Calculated properties

r²SCAN ΔSCF run on non-crystalline In–Ga–Zn oxide with [In]:[Ga]:[Zn] = 2:1:3, O atom (neighbours Ga at 1.99 Å (which has 5 O), Zn at 2.03 Å (4 O), Zn at 2.03 Å (4 O), In at 2.22 Å (5 O); 2.44 Å from the defect) at an O vacancy holding one H (charge +1; as H on metal; the missing O was bonded to 3 In and 1 Zn; nearest metals In at 2.0 Å, In at 2.1 Å, Zn at 2.5 Å, In at 2.6 Å and Zn at 3.2 Å) (remark: not checked against measurements; a learned potential made the glass; without the cell's charged background, about 0.2 eV higher per unit of positive charge) finished: O 1s XPS binding energy shift vs. the mean over O atoms in the defect-free film = 0.03 eV
LAK on r²SCAN geometries run on Sb_Sn-doped Zn2SnO4 (P4122) at 25% site fraction, 3.1×10²¹ Sb/cm³, periodically repeated neutral dopants, lattice constants fixed at the undoped r2SCAN values, no SOC (remark: the same calculation in HSE06 missed its lab check) finished: εF − εv = 3.807 eV, energy upshift ΔE of the fundamental absorption edge = 1.542 eV, electron optical effective mass = 0.616 m0, unscreened plasma energy ħω_p = 2.63 eV
RPBE run on Zr at the fcc Rh Σ9 (221)[1-10] symmetric tilt GB, 1 solute atom per 0.87 nm² (remark: only its sign in r2SCAN was checked against measurements) finished: ΔW_sep per solute atom (Rice-Wang), solute at the most stable site of either fracture surface, negative for embrittlement = -0.08 eV
r2SCAN run on cation-codoped polar orthorhombic HfO2 containing Si (3.12% of cation sites) and Ce (3.12% of cation sites), fully relaxed Hf30SiCeO64 supercell, one special quasi-random structure (remark: not checked against measurements) finished: average ion-clamped dielectric constant ε∞ = 4.74
RPBE-D3//r²SCAN+rVV10 run on BCl3/diamond(111) with 1 ML of H atop the surface C atoms, molecularly adsorbed at 1.14 per nm² (remark: not checked against measurements) finished: adsorbate binding energy Eb (more negative = stronger binding) = -0.29 eV
HISS run on As vacancy near the interface of pseudomorphic Al0.25Ga0.75As on GaAs(001), 2.1 Å from interface 1 on the Al0.25Ga0.75As side, at a site with 1 Al and 3 Ga nearest neighbours (remark: one site in one model; not converged with the cell's size; the same calculation in HSE06 missed its lab check) finished: +1/-1 trap level above the GaAs valence band edge = 0.91 eV, -1/-3 trap level above the GaAs valence band edge = 1.36 eV
ωB97X-D3(BJ) run on gas-phase TS for protolytic formation of GaH3 from GaH2F and H2 with release of HF, on the singlet surface finished: length of the developing hydrogen–fluorine bond = 1.17 Å, MBO of the forming H–F bond = 0.41
rev-vdW-DF2 run on SiH3Cl/N(CH3)2-covered tetragonal WSi2(112) (Si-terminated, 4.0 N(CH3)2/nm²), surface cell area 1.24 nm² finished: q_ads (Bader) = -0.01 e, ΔWF on adsorption = 0.24 eV, highest unscaled harmonic adsorbate frequency ω_max = 2193 cm^-1